First-principles data

formula	symmetry	method	bulk modulus B [GPa]
C6H11NO2	P-1	r2SCAN+rVV10	17
ZnRh2YSr	Imm2	r2SCAN	88
PdIrMg2	P4/mmm	r2SCAN	132
Ni2Y3Ge4	C2/m	r2SCAN	103
La3Co2Sn7	Cmmm	r2SCAN	74
NbV2Sb	Ama2	r2SCAN	166
MnSc2Ge2	C2/m	r2SCAN	94
Ti3Co2Rh	P4/mmm	r2SCAN	177